Sn2Cd2SeTe3 [Cmmm] by r2SCAN meta-GGA => density 6.669 g/cm³, mean distance to the nearest neighbour 3.033 Å, lattice constant a 8.623 Å, lattice constant b 12.36 Å, lattice constant c 4.318 Å, mean distance from the Cd site to its 6 nearest neighbours 3.064 Å